DFT results

## TiAl3 (I4/mmm), He trapped at a vacancy of Ti, He next to 12 Al
RPBE on rescaled r²SCAN geometries results
remark: not checked against measurements
Eb of interstitial He to the vacancy (no ZPE, Eb > 0 for attraction): 2.48 eV
vacancy trap binding energy for the helium interstitial (attraction positive, r2SCAN ZPVE included): 2.51 eV